First-principles data

At the HSE03 level, the (001) facet of Al<sub>8</sub>Au (space group I4/mmm) (8.0 Å thick film) shows a calculated band-gap energy of 0.0 eV. At the HSE06 level, the (101) facet of Zn<sub>2</sub>AgHf<sub>2</sub> (space group P4/mbm) (10.2 Å thick film) shows a calculated band-gap energy of 0.0 eV. According to PBEsol+DMFT, the (110) facet of NiFe<sub>8</sub> (space group I4/mmm) (11.9 Å thick film) has a calculated band-gap energy of 0.0 eV. At the PBEsol level, the (11-20) facet of GaZnAsS (space group R3m) (13.7 Å thick film) shows a calculated band-gap energy of 1.4 eV. At the GW (G0W0 from r2SCAN) level, Hf<sub>2</sub>S<sub>3</sub>Se (space group Pm) shows a calculated band-gap energy of 1.7 eV. According to r2SCAN, the (110) facet of CrNaK<sub>2</sub>H<sub>6</sub> (space group Fm-3m) (11.4 Å thick film) has a calculated band-gap energy of 2.5 eV. According to HSE06, the (101) facet of AuRu<sub>4</sub>Sc<sub>5</sub> (space group P4/mmm) (9.4 Å thick film) has a calculated band-gap energy of 0.0 eV. At the HSE06 level, CsCl-type cobalt monoaluminide shows a calculated band-gap energy of 0.0 eV. As measured, CoAl (Pm-3m) has a band gap of 0 eV (metallic, no gap). At the PBEsol level, the (110) facet of Sn<sub>2</sub>SrCs<sub>2</sub>S<sub>4</sub> (space group C2/m) (7.9 Å thick film) shows a calculated band-gap energy of 1.5 eV. At the HSE12s level, the (100) surface of Au8In (space group C2/m) (17.2 Å film) shows a calculated band-gap energy of 0.0 eV. According to HSE06, Zn<sub>2</sub>Cd<sub>3</sub>S<sub>5</sub> (space group Cm) has a calculated band-gap energy of 2.4 eV. At the HSE06 level, a 2D sheet of CoTaTe<sub>5</sub> (space group Cmcm) (2-layer slab) shows a calculated band-gap energy of 0.0 eV. At the HSE06 level, the (110) facet of GaPt<sub>2</sub>Ti<sub>2</sub>Sb (space group I-42d) (10.7 Å thick film) shows a calculated band-gap energy of 0.2 eV. According to HSE06, HgPd (space group P2<sub>1</sub>3) has a calculated band-gap energy of 0.0 eV. At the HISS+SOC level, the (001) facet of Sc<sub>2</sub>As (space group P4/nmm) (14.8 Å thick film) shows a calculated band-gap energy of 0.0 eV. At the r2SCAN level, the (11-20) surface of YScAl2N4 (space group R3m) (4.7 Å film) shows a calculated band-gap energy of 1.5 eV. According to HISS, the (10-10) surface of W3Mo3Al2 (space group R32) (6.0 Å film) has a calculated band-gap energy of 0.0 eV. According to vdW-DF3-opt1, the (001) facet of PtSrH<sub>4</sub> (space group Immm) (10.5 Å thick film) has a calculated band-gap energy of 1.8 eV. According to mBEEF, MoV<sub>2</sub>S<sub>6</sub> (space group C2/m) has a calculated band-gap energy of 0.0 eV. According to HSE06, the (100) surface of CaPdPtGe2 (space group I-4m2) (8.6 Å film) has a calculated band-gap energy of 0.0 eV. At the PBEsol+DMFT level, the (100) facet of Co<sub>2</sub>CsS<sub>2</sub> (space group I4/mmm) (5.6 Å thick film) shows a calculated band-gap energy of 0.0 eV. At the HSE06 level, the (11-20) facet of Sc<sub>2</sub>SeS (space group R3m) (9.1 Å thick film) shows a calculated band-gap energy of 0.0 eV. According to HSEsol+SOC, the (100) facet of RuBaP (space group P4/nmm) (4.0 Å thick film) has a calculated band-gap energy of 0.0 eV. According to PBEsol, the (100) surface of In2Ga3AsSb4 (space group Imm2) (8.7 Å film) has a calculated band-gap energy of 0.5 eV. According to HISS, the (101) facet of AgZr<sub>5</sub> (space group P4/mmm) (12.2 Å thick film) has a calculated band-gap energy of 0.0 eV. According to HSE12s, a 2D sheet of CaC<sub>12</sub> (space group P6/mmm) (1-layer slab) has a calculated band-gap energy of 0.0 eV. In the lab, bulk CaC12 (simple cubic) shows a band gap of 0 eV (a metal, no gap). According to r2SCAN+D4, InAgBaP<sub>2</sub> (space group C2/m) has a calculated band-gap energy of 0.4 eV. According to HSE06, the (11-20) facet of TiZr<sub>3</sub>As<sub>4</sub> (space group P3m1) (3.7 Å thick film) has a calculated band-gap energy of 0.0 eV. According to LDA, the (010) surface of Zr3Ti2N5 (space group Immm) (6.7 Å film) has a calculated band-gap energy of 0.0 eV. According to HSE06, the (010) facet of Cr<sub>5</sub>V (space group Cmmm) (6.0 Å thick film) has a calculated band-gap energy of 0.0 eV. According to vdW-DF-C09, HfCa<sub>2</sub>O<sub>4</sub> (space group Pbam) has a calculated band-gap energy of 3.8 eV. At the PBEsol level, SnTe<sub>3</sub> (space group P4/mmm) shows a calculated band-gap energy of 0.0 eV.